Task: estimate the HSE06-D3(BJ)//r2SCAN+rVV10 with a ωB97M-V cluster correction result for the reaction O-H* + O-MoCl4* → (O)2MoCl3* + HCl (later ligand exchange; following O-H* + MoCl5 → O-MoCl4* + HCl; the grafted Mo is bonded to one O and one OH of the surface) on amorphous SiO2 with 4.1 OH per nm² (1.45 nm² cell) (remark: r2SCAN+rVV10 missed its lab check on barriers; a higher saddle may lie on the way; one patch of a glass that a learned potential made).
Answer: activation barrier 0.67 eV, reverse barrier (from the adsorbed products) 0.05 eV and overall barrier (largest rise from any state to a later one, desorption included) 0.84 eV

Q: What does r2SCAN+rVV10 give for the reaction CH3* + H* → CH4(g) (recombinative desorption) at facing atoms of two dimer rows (Si-CH3 and Si-H) on otherwise bare Si(001)-(2×1) (2.36 nm² cell) (remark: this method missed its lab check on barriers; a bare dimer is flat rather than buckled in some state; a state with two lone dangling bonds may have a lower, spin-polarized form)?
A: The activation barrier is 2.85 eV and the reverse barrier (from the adsorbed products) is 1.19 eV.